Computed values

Within LAK with a full core hole on r²SCAN geometries, an O atom (neighbours Zn at 1.84 Å (which has 3 O), Ga at 1.89 Å (5 O), Zn at 1.92 Å (4 O)) in amorphous InGaZnO4 (cooled at 270 K/ps) (defect-free, quenched sample 2, 1 eV broadening, energy scale calibrated to ZnO's measured peak) (remark: not checked against measurements; a learned potential made the glass) is found to have a peak cross-section of the O K-edge absorption (1st of 4 peaks) of 0.96 Mb, a peak cross-section of the O K-edge absorption (2nd of 4 peaks) of 0.51 Mb, a peak cross-section of the O K-edge absorption (3rd of 4 peaks) of 0.60 Mb and a peak cross-section of the O K-edge absorption (4th of 4 peaks) of 0.59 Mb.